We ran SOGGA on Bi4S4I3Cl [P3m1] (remark: doubtful) and found that its harmonic average of the effective mass of holes over crystal directions is 0.660 m0. We ran rVV10 on BiIn3Se6 [Pm] and found that its harmonic average of the effective mass of holes over crystal directions is 0.512 m0. When In4AlP5 [I-4] is calculated with DFT-r2SCAN, the harmonic average of the effective mass of holes over crystal directions is 0.224 m0. We ran r2SCAN+D3(BJ) on P2Se [P21/m] (remark: doubtful: the gap is so narrow that the bands may be inverted) and found that its harmonic average of the effective mass of holes over crystal directions is 0.397 m0.